DFT results

r2SCAN predicts that As2Pd4Rb [Cmmm, #65] has a ΔE_f of -0.43 eV/atom.

r2SCAN predicts that CuF5Rb2 [P4/mmm, #123] has a ΔE_f of -2.44 eV/atom.

HSE06 predicts that CuSrTe3Y [Cmcm, #63] has a ΔE_f of -1.43 eV/atom.

r2SCAN gives Sb2SiTe4 [R-3m] a ΔE_f of -0.01 eV/atom.